crystal; space group; theory; result
CaGaHSi; P3m1, trigonal; DFT-PBEsol; "elastic constant C44 40.99 GPa; Poisson's ratio (Hill average) 0.197; longitudinal speed of sound in a polycrystal 5.838 km/s; transverse speed of sound in a polycrystal 3.587 km/s; elastic Debye temperature 463.1 K"
C2VW; P-6m2, hexagonal; SevenNet-0 (machine-learned potential); "elastic constant C44 112.0 GPa; Poisson's ratio (Hill average) 0.332; longitudinal speed of sound in a polycrystal 6.554 km/s; transverse speed of sound in a polycrystal 3.286 km/s; elastic Debye temperature 511.1 K"
AlCdInSe4; I-4, tetragonal; PET-OMAD-S (machine-learned potential); "elastic constant C44 24.21 GPa; highest zone-centre vibration of the computed cell 361.1 cm⁻¹; energy of mixing from CdAl2Se4 and CdIn2Se4 in the I-4 structure -0.828 meV/atom; Poisson's ratio (Hill average) 0.269; longitudinal speed of sound in a polycrystal 3.296 km/s; transverse speed of sound in a polycrystal 1.854 km/s"
tetragonal C2Sr; I4/mmm, tetragonal; DFT-PBEsol; elastic constant C44 -3.41 GPa